Computed values

Compound, Symmetry, observed, Functional, Remark, E_f [eV per atom]
CoSe2, Fd-3m, "CoSe2 (phase not stated): formation enthalpy -118.4 kJ/mol (298.15 K, direct synthesis calorimetry)", r2SCAN, doubtful: it includes the strain energy of another functional's geometry, -0.3
SnSi2Ge3, Cmc21, -, SevenNet-0 (machine-learned potential), -, 0.0
Ga8ZnNi6, R-3, -, N12, doubtful: it includes the strain energy of another functional's geometry, -0.5
InSb5Te9, P3m1, -, r2SCAN+rVV10, -, -0.2
Lu3Te2SeH3, R32, -, PBEsol, -, -1.2
Zr2AuC, Cmcm, -, r2SCAN+SOC, doubtful: it includes the strain energy of another functional's geometry, -0.9
NiCo2Pt12, I4/m, -, SevenNet-l3i5 (machine-learned potential), -, -0.1
SnAl2Sr3Ge, Imm2, -, r2SCAN, -, -0.6
GaZn2Y3, P-3m1, -, vdW-DF, doubtful: it includes the strain energy of another functional's geometry, -0.4
RhTeBr, P21/m, -, LDA, doubtful: it includes the strain energy of another functional's geometry, -0.5
LaGaSbBi, C2221, -, r2SCAN, -, -0.8
YTaN2O, Pmc21, -, LDA, doubtful: it includes the strain energy of another functional's geometry, -2.3
Ga2Ti6As, P-62m, -, AM05, doubtful: it includes the strain energy of another functional's geometry, -0.6
ZrYP2, R-3m, -, rMS-RPBEl, doubtful: it includes the strain energy of another functional's geometry, -1.5
Zn3CuSc3Si2, P-62m, -, PET-OMat-S (machine-learned potential), -, -0.6
SnV2, I4/mmm, -, MACE-MPA-0 (machine-learned potential), -, -0.1